Simulation summary

Q: What does DFT-PBEsol give for tetragonal Pb2Cs2Cl3Br3 in P4mm, no. 99?
A: The E_form is -1.46 eV/atom.

Task: estimate the AM05 result for orthorhombic PbGe9 in Imm2, no. 44 (remark: doubtful: it includes the strain energy of another functional's geometry).
Answer: E_form 0.09 eV/atom

Task: estimate the PET-OMAD-S (machine-learned potential) result for trigonal NbTaN2 in P3m1, no. 156.
Answer: E_form -0.89 eV/atom

Task: estimate the DFT-PBEsol result for trigonal AlRuNb4C2 in P-3m1, no. 164 (remark: doubtful: it includes the strain energy of another functional's geometry).
Answer: E_form -0.50 eV/atom